Computed values

Formula; System; Method; Remark; a_iso(¹⁴N) [MHz]; ¹⁴N anisotropic hyperfine constant b (A∥ = a + 2b) [MHz]; e²Qq/h (¹⁴N) [MHz]; Voronoi spin population of the atom [electrons]
AlN (aluminum nitride); Y-Ge pair (Y_Al–Ge_Al), charge 0, spin 1/2, about C1 symmetry, nucleus: N with 3 Al at 1.87 to 1.91 Å and 1 Ge at 1.96 Å, 1.96 Å from the atom with the most spin; DD-PBE0 on HSE06 geometries; this charge is never the stable one; 55.1; 4.54; 1.63; 0.109